Q: What does r2SCAN give for ordered CuS0.5Te0.5 (#122)?
A: The calculated energy gap is 0.0 eV.

Task: estimate the PET-OMat-S (machine-learned potential) result for Nb5VMo2 (#5) (under uniaxial strain of -4.5% in the [100] direction).
Answer: lowest Γ-point phonon frequency excluding acoustic modes (imaginary reported as negative) 141.6 cm-1

Task: estimate the MS-PBEl result for ScKF4 (#123) (lattice fixed to that of ScAgF4).
Answer: calculated lowest direct band-gap energy E_dir 5.824 eV

Task: estimate the r2SCAN result for In4N3As (#25).
Answer: average volume per atom 18 A^3/atom

Task: estimate the r2SCAN+D3(BJ) result for ZrTiGe (#129).
Answer: calculated energy gap 0.0 eV

Task: estimate the PET-OMAD-S (machine-learned potential) result for MgSe2 (#58).
Answer: average volume per atom 23 A^3/atom

Q: What does HISS give for NiSnO2 (#194) (remark: not the ground state)?
A: The density of states N(E) averaged over approximately E_F ± 0.2 eV is 0.014 states/eV per atom and the highest spin moment of any atom is 1.759 μ_B.

Task: estimate the vdW-DF2 result for K2RuClBr5 (I4mm).
Answer: magnetic moment per atom 0.2 μ_B/atom